Computed values

## PdIrO4 (P2/m)
r2SCAN results
bulk modulus B_0: 200 GPa

## ZnPtV2O8 (C2/m)
r²SCAN+U results
bulk modulus B_0: 89 GPa

## Ac2TeSe (I41/amd)
r²SCAN+rVV10 results
bulk modulus B_0: 64 GPa

## Rh2GaAl (Fm-3m)
r2SCAN results
bulk modulus B_0: 216 GPa

## SrY3Si4 (Cmcm)
r²SCAN+rVV10 results
bulk modulus B_0: 81 GPa

## Cr3TiS6 (P-31c)
r2SCAN results
bulk modulus B_0: 75 GPa

## KAu3S2 (P-3m1)
r2SCAN results
bulk modulus B_0: 15 GPa

## Rb4NaTiWO3F9 (Pm)
r2SCAN results
bulk modulus B_0: 32 GPa

## CuAl2PN4 (Pmn21)
r²SCAN+rVV10 results
bulk modulus B_0: 217 GPa

## Y2Te3 (Fddd)
r2SCAN results
bulk modulus B_0: 33 GPa

## Zr4N2H (C2/m)
r2SCAN results
bulk modulus B_0: 179 GPa

## MgHfN2 (I41/amd)
r2SCAN results
bulk modulus B_0: 206 GPa

## TaMoO4 (Cmmm)
r2SCAN results
bulk modulus B_0: 233 GPa

## TaNiGe (Pnma)
r2SCAN results
bulk modulus B_0: 218 GPa

## CuNiAsO4 (P-1)
r²SCAN+U results
bulk modulus B_0: 63 GPa

## MgZn2Be3S6 (Pna21)
r2SCAN results
bulk modulus B_0: 83 GPa